Calculated properties

Task: estimate the DD-r²SCAN result for the H interstitial in w-aluminum nitride (ground-state configuration in each charge state) (remark: not checked against measurements).
Answer: lowest principal value of the elastic dipole tensor for q = +1, E<sub>F</sub> = E<sub>VBM</sub> (positive = expansive) 3.4 eV, intermediate principal value of the elastic dipole tensor (positive = expansive) for charge state +1, Fermi level at the VBM 3.4 eV and largest principal value of the elastic dipole tensor in charge state +1 with the Fermi level at the VBM (positive for lattice expansion) 13.6 eV

Task: estimate the HSE result for substitutional Si on the Hf site paired with an O vacancy in monoclinic hafnium dioxide (ground-state configuration in each charge state) (remark: not checked against measurements).
Answer: lowest principal value of the force dipole tensor at defect charge q = 0 (positive when it dilates the crystal) -0.2 eV, intermediate eigenvalue of the elastic dipole tensor in charge state 0 (positive for lattice expansion) 2.9 eV and largest eigenvalue of the defect force-dipole tensor at charge 0 (positive when the defect expands the lattice) 5.8 eV

Q: What does HSE give for B on C's site next to a vacancy of C in C (Fd-3m) (in the lowest form on its migration path) (remark: the same calculation in r2SCAN missed its lab check)?
A: The lowest principal value of the elastic dipole tensor for q = -1, E<sub>F</sub> = E<sub>VBM</sub> (positive = expansive) is -8.6 eV, the intermediate principal value of the elastic dipole tensor (positive = expansive) for charge state -1, Fermi level at the VBM is 9.4 eV and the largest principal value of the elastic dipole tensor in charge state -1 with the Fermi level at the VBM (positive for lattice expansion) is 9.4 eV.

Q: What does DD-r²SCAN give for the H interstitial in 3C-silicon carbide (ground-state configuration in each charge state) (remark: not checked against measurements)?
A: The lowest principal value of the elastic dipole tensor for q = +1, E<sub>F</sub> = E<sub>VBM</sub> (positive = expansive) is -1.2 eV, the intermediate principal value of the elastic dipole tensor (positive = expansive) for charge state +1, Fermi level at the VBM is 4.2 eV and the largest principal value of the elastic dipole tensor in charge state +1 with the Fermi level at the VBM (positive for lattice expansion) is 5.4 eV.

Task: estimate the HSE result for substitutional F on the O site in C-type yttrium(III) oxide (ground-state configuration in each charge state) (remark: not checked against measurements).
Answer: lowest principal value of the elastic dipole tensor for q = +1, E<sub>F</sub> = E<sub>VBM</sub> (positive = expansive) 0.2 eV, intermediate principal value of the elastic dipole tensor (positive = expansive) for charge state +1, Fermi level at the VBM 1.4 eV and largest principal value of the elastic dipole tensor in charge state +1 with the Fermi level at the VBM (positive for lattice expansion) 1.5 eV

Task: estimate the DD-r²SCAN result for substitutional F on the O site paired with a Zr vacancy in HZO (Pc) (ordered alloy, lowest-energy configuration for each charge state) (remark: not checked against measurements).
Answer: lowest principal value of the elastic dipole tensor for q = -3, E<sub>F</sub> = E<sub>VBM</sub> (positive = expansive) 2.2 eV, intermediate principal value of the elastic dipole tensor (positive = expansive) for charge state -3, Fermi level at the VBM 12.4 eV and largest principal value of the elastic dipole tensor in charge state -3 with the Fermi level at the VBM (positive for lattice expansion) 15.2 eV

Q: What does HSE give for substitutional Cr on the Mg site in periclase (magnesia) (ground-state configuration in each charge state) (remark: the supercell may bias an open shell's anisotropy; not checked against measurements)?
A: The lowest principal value of the elastic dipole tensor for q = +2, E<sub>F</sub> = E<sub>VBM</sub> (positive = expansive) is 0.6 eV, the intermediate principal value of the elastic dipole tensor (positive = expansive) for charge state +2, Fermi level at the VBM is 0.6 eV and the largest principal value of the elastic dipole tensor in charge state +2 with the Fermi level at the VBM (positive for lattice expansion) is 1.1 eV.

Task: estimate the HSE result for substitutional Cr on the Zr site in baddeleyite (zirconium oxide) (ground-state configuration in each charge state) (remark: the supercell may bias an open shell's anisotropy; not checked against measurements).
Answer: lowest principal value of the elastic dipole tensor for q = -1, E<sub>F</sub> = E<sub>VBM</sub> (positive = expansive) -10.3 eV, intermediate principal value of the elastic dipole tensor (positive = expansive) for charge state -1, Fermi level at the VBM -5.0 eV and largest principal value of the elastic dipole tensor in charge state -1 with the Fermi level at the VBM (positive for lattice expansion) 0.5 eV